## Ti2IrCu (P4/mmm), in the Ti2CoCu lattice
WC results
near-Fermi-level density of states (DOS, window half-width ≈ 0.2 eV): 0.842 states/eV per atom
Fermi-surface average of vF: 2.305 10⁵ m/s

## Sn2GeSi (P-4m2), (001) in-plane biaxial strain of -1.5%
PBE+D3 results
lowest Γ-point phonon frequency excluding acoustic modes (imaginary reported as negative): 54.67 cm⁻¹